Simulation summary

With r²SCAN+rVV10, we obtain for TmYH<sub>2</sub>Br<sub>4</sub> (P-6m2, hexagonal) a nearest-neighbour Tm–H distance of 2.18 Å, a nearest-neighbour Y–H distance of 2.18 Å, a nearest-neighbour Tm–Br distance of 2.88 Å and a nearest-neighbour Y–Br distance of 2.91 Å.
With r2SCAN meta-GGA, we obtain for CaMg<sub>6</sub>Ag<sub>6</sub> (Immm, orthorhombic) a shortest Ag–Ag bond length of 2.80 Å, a nearest-neighbour Mg–Ag distance of 2.81 Å and a nearest-neighbour Ca–Mg distance of 3.27 Å.
Calculations on RbAgPaTe3 (Cmcm) with r²SCAN+rVV10 yield a nearest-neighbour Ag–Te distance of 2.78 Å, a nearest-neighbour Pa–Te distance of 3.10 Å and a nearest-neighbour Rb–Te distance of 3.64 Å.
Calculations on Pd4Ag3Zn (I4/mmm) with r2SCAN meta-GGA yield a nearest-neighbour Pd–Ag distance of 2.68 Å and a nearest-neighbour Pd–Zn distance of 2.68 Å.
With r²SCAN+rVV10, we obtain for K<sub>4</sub>V<sub>2</sub>S<sub>7</sub> (C2/m, monoclinic) a nearest-neighbour V–S distance of 2.10 Å and a nearest-neighbour K–S distance of 2.99 Å.
With r2SCAN meta-GGA, we obtain for Y<sub>2</sub>Cu<sub>3</sub>Ga (Imm2, orthorhombic) a shortest Cu–Cu bond length of 2.34 Å, a nearest-neighbour Cu–Ga distance of 2.37 Å and a nearest-neighbour Y–Cu distance of 3.01 Å.
Calculations on LaSiB (P-6m2, hexagonal) with r2SCAN meta-GGA yield a nearest-neighbour Si–B distance of 2.08 Å and a nearest-neighbour La–Si distance of 3.11 Å.
With r2SCAN meta-GGA, we obtain for W<sub>5</sub>Al (Cmmm, orthorhombic) a shortest W–W bond length of 2.63 Å and a nearest-neighbour W–Al distance of 2.74 Å.
Calculations on BaMn<sub>2</sub>Ti<sub>2</sub>O<sub>7</sub> (Imm2, orthorhombic) with r²SCAN+U yield a nearest-neighbour Ti–O distance of 1.79 Å, a nearest-neighbour Mn–O distance of 2.07 Å and a nearest-neighbour Ba–O distance of 2.69 Å.
With r²SCAN+U, we obtain for Fe<sub>3</sub>(BO<sub>3</sub>)<sub>2</sub> (Pnnm, orthorhombic) a nearest-neighbour B–O distance of 1.37 Å and a nearest-neighbour Fe–O distance of 2.05 Å.
Calculations on BaMgPt2Ga (I-4m2) with r2SCAN meta-GGA yield a nearest-neighbour Mg–Pt distance of 2.63 Å, a nearest-neighbour Pt–Ga distance of 2.63 Å and a nearest-neighbour Ba–Pt distance of 3.37 Å.
With r2SCAN meta-GGA, we obtain for Sc<sub>4</sub>CuGaAl<sub>2</sub> (R-3m, rhombohedral) a nearest-neighbour Sc–Al distance of 2.84 Å, a nearest-neighbour Sc–Cu distance of 2.86 Å and a nearest-neighbour Sc–Ga distance of 2.91 Å.
With r2SCAN meta-GGA, we obtain for La<sub>2</sub>AuZn<sub>3</sub> (Pmm2, orthorhombic) a shortest Zn–Zn bond length of 2.60 Å, a nearest-neighbour Au–Zn distance of 2.70 Å, a nearest-neighbour La–Zn distance of 3.21 Å and a nearest-neighbour La–Au distance of 3.23 Å.
Calculations on La<sub>3</sub>Pd<sub>3</sub>Al<sub>8</sub> (Immm, orthorhombic) with r2SCAN meta-GGA yield a nearest-neighbour Pd–Al distance of 2.55 Å, a nearest-neighbour La–Pd distance of 3.20 Å and a nearest-neighbour La–Al distance of 3.22 Å.
Calculations on Rb<sub>2</sub>SiTe<sub>3</sub>O<sub>12</sub> (R-3m, rhombohedral) with r2SCAN meta-GGA yield a nearest-neighbour Si–O distance of 1.78 Å, a nearest-neighbour Te–O distance of 1.87 Å and a nearest-neighbour Rb–O distance of 2.99 Å.
With r2SCAN meta-GGA, we obtain for BaNi<sub>3</sub>Zn<sub>2</sub> (P6/mmm, hexagonal) a nearest-neighbour Ni–Zn distance of 2.47 Å and a nearest-neighbour Ba–Zn distance of 3.13 Å.
With r2SCAN meta-GGA, we obtain for Y<sub>6</sub>Ir<sub>5</sub>Au (Immm, orthorhombic) a nearest-neighbour Y–Ir distance of 2.94 Å and a nearest-neighbour Y–Au distance of 3.00 Å.
With r2SCAN meta-GGA, we obtain for Mg<sub>5</sub>HfPt<sub>6</sub> (Cmmm, orthorhombic) a nearest-neighbour Mg–Pt distance of 2.72 Å and a nearest-neighbour Hf–Pt distance of 2.75 Å.
With r2SCAN meta-GGA, we obtain for CuSc<sub>2</sub>SeS<sub>3</sub> (R-3m, rhombohedral) a nearest-neighbour Cu–S distance of 2.29 Å, a nearest-neighbour Cu–Se distance of 2.42 Å and a nearest-neighbour Sc–S distance of 2.57 Å.
With r²SCAN+rVV10, we obtain for Ba2Ag3SnBi4 (P-4m2) a nearest-neighbour Ag–Bi distance of 2.82 Å, a nearest-neighbour Sn–Bi distance of 3.00 Å and a nearest-neighbour Ba–Bi distance of 3.79 Å.
Calculations on TlAlV<sub>2</sub>O<sub>8</sub> (C2/m, monoclinic) with r2SCAN meta-GGA yield a nearest-neighbour V–O distance of 1.65 Å, a nearest-neighbour Al–O distance of 1.88 Å and a nearest-neighbour Tl–O distance of 2.24 Å.
With r2SCAN meta-GGA, we obtain for Hf<sub>2</sub>Zr<sub>2</sub>Ni<sub>2</sub>In<sub>5</sub> (P2/m, monoclinic) a shortest Ni–Ni bond length of 2.48 Å, a nearest-neighbour Hf–Ni distance of 2.60 Å, a nearest-neighbour Zr–Ni distance of 2.66 Å, a nearest-neighbour Ni–In distance of 2.76 Å and a shortest In–In bond length of 2.95 Å.
With r²SCAN+rVV10, we obtain for RbCaPu<sub>2</sub>Cl<sub>8</sub> (P2/m, monoclinic) a nearest-neighbour Ca–Cl distance of 2.70 Å, a nearest-neighbour Pu–Cl distance of 2.76 Å and a nearest-neighbour Rb–Cl distance of 3.13 Å.
Calculations on CsLaCuCl<sub>6</sub> (C2, monoclinic) with r²SCAN+rVV10 yield a nearest-neighbour Cu–Cl distance of 2.27 Å, a nearest-neighbour La–Cl distance of 2.71 Å and a nearest-neighbour Cs–Cl distance of 3.40 Å.
Calculations on MnNi<sub>2</sub> (C2/m, monoclinic) with r2SCAN meta-GGA yield a nearest-neighbour Mn–Ni distance of 2.47 Å and a shortest Ni–Ni bond length of 2.47 Å.
With r²SCAN+U, we obtain for Ca<sub>2</sub>MoO<sub>4</sub>F (C2/m, monoclinic) a nearest-neighbour Mo–O distance of 1.86 Å and a nearest-neighbour Ca–F distance of 2.32 Å.
With r²SCAN+rVV10, we obtain for K₄Pa₃USe₈ (R3̄m, no. 166) a nearest-neighbour Pa–Se distance of 2.93 Å, a nearest-neighbour U–Se distance of 2.94 Å and a nearest-neighbour K–Se distance of 3.25 Å.
With r2SCAN meta-GGA, we obtain for FeIr<sub>7</sub> (Fm-3m, cubic) a nearest-neighbour Fe–Ir distance of 2.71 Å and a shortest Ir–Ir bond length of 2.71 Å.
Calculations on Rb<sub>2</sub>KPuO<sub>5</sub> (Immm, orthorhombic) with r2SCAN meta-GGA yield a nearest-neighbour Pu–O distance of 1.93 Å, a nearest-neighbour Rb–O distance of 2.81 Å and a nearest-neighbour K–O distance of 3.09 Å.
With r²SCAN+rVV10, we obtain for RbTl<sub>2</sub>InCl<sub>4</sub> (P2/m, monoclinic) a nearest-neighbour Tl–Cl distance of 3.18 Å, a nearest-neighbour In–Cl distance of 3.19 Å and a nearest-neighbour Rb–Cl distance of 3.21 Å.
With r2SCAN meta-GGA, we obtain for Na<sub>2</sub>CaPaS<sub>4</sub> (P2/m, monoclinic) a nearest-neighbour Pa–S distance of 2.71 Å, a nearest-neighbour Ca–S distance of 2.83 Å and a nearest-neighbour Na–S distance of 2.87 Å.
With r2SCAN meta-GGA, we obtain for CaAu<sub>2</sub>Al<sub>3</sub> (C2/m, monoclinic) a nearest-neighbour Au–Al distance of 2.50 Å, a nearest-neighbour Ca–Al distance of 3.20 Å and a nearest-neighbour Ca–Au distance of 3.21 Å.